{"formula": "hexagonal AgBa2LiP2", "sg": "P-6m2", "xc": "SOGGA11", "hole effective mass (harmonic mean over directions) [m₀]": 0.180, "GH [GPa]": 28.02, "VRH Young's modulus [GPa]": 67.47, "single-crystal elastic constant C11 [GPa]": 88.15, "single-crystal elastic constant C12 [GPa]": 24.68}